Q: What does the study of doping limits (r2SCAN+rVV10, against HSE06's band edges) give for Zr7Ni8Sn4Sb4 (space group I-4m2)?
A: The p-type doping limit above the valence-band top is 0.88 eV and the n-type doping limit below the conduction-band bottom is -0.57 eV.

Q: What does the study of doping limits (r2SCAN, against HSE06's band edges) give for AgO (space group I41/a)?
A: The p-type doping limit above the valence-band top is 0.26 eV and the n-type doping limit below the conduction-band bottom is -0.58 eV.

Task: estimate the the study of doping limits (r2SCAN, against HSE06's band edges) result for Cd2 Se2 Te1 Zn1 (space group P3m1).
Answer: p-type doping limit above the valence-band top -0.52 eV and n-type doping limit below the conduction-band bottom -0.49 eV

Task: estimate the the study of doping limits (r2SCAN, against HSE06's band edges) result for BaCN2 (space group I4/mcm).
Answer: p-type doping limit above the valence-band top 1.58 eV and n-type doping limit below the conduction-band bottom -0.46 eV

Task: estimate the the study of doping limits (r2SCAN, against HSE06's band edges) result for Cu1 Ge1 P14 (space group P1̄).
Answer: p-type doping limit above the valence-band top 0.42 eV

Q: What does the study of doping limits (r2SCAN, against HSE06's band edges) give for Ag1 O6 Ta1 W1 (space group R3)?
A: The p-type doping limit above the valence-band top is 1.61 eV.

Task: estimate the the study of doping limits (r2SCAN+rVV10, against HSE06's band edges) result for ScSnS2Br (space group Pnma).
Answer: p-type doping limit above the valence-band top 0.94 eV, n-type doping limit below the conduction-band bottom 0.96 eV and lower doping limit 0.94 eV

Task: estimate the the study of doping limits (r2SCAN, against HSE06's band edges) result for CsGaSe₂-mC64 (space group C2/c).
Answer: p-type doping limit above the valence-band top -0.14 eV and n-type doping limit below the conduction-band bottom 0.08 eV